DFT results

| Crystal | Space group | System | Theory | Remark | E$_{surf}$ [J/m2] |
|---|---|---|---|---|---|
| η2-CuAl(010) | #12 | - | DFT-r2SCAN | - | 1.4 |
| Fe$_4$Ni$_5$Al$_{10}$(120) | #83 | - | DFT-r2SCAN | - | 1.9 |
| Eu3Sc4O9 | R3 | (01-15) surface | DFT-r2SCAN | may be polar | 1.1 |
| BeAl2O4 | Fd-3m | (100) surface | DFT-r2SCAN | may be polar | 2.7 |
| paramelaconite (Cu$_4$O$_3$) | - | (100)-oriented surface | r2SCAN+U+rVV10 | - | 1.3 |
| Ga$_4$As$_2$S$_3$(310) | #36 | - | r2SCAN+rVV10 | - | 0.6 |
| AlAsO3 | P6322 | (0001) surface | r2SCAN+rVV10 | - | 0.1 |
| rhombohedral molybdenum disulfide(11-20) | - | - | r2SCAN+rVV10 | - | 2.1 |